First-principles data

| Crystal | Symmetry | Theory | Lowest optical-branch frequency at the BZ center (negative for an imaginary mode) [cm-1] |
|---|---|---|---|
| tetragonal Hg₄S₅Zn | I4̄m2, tetragonal | SevenNet-0+D3(BJ) (machine-learned potential) | 16.82 |